First-principles data

When LaPd8Al4 in I4/mmm is calculated with r2SCAN, the calculated band gap is 0.00 eV.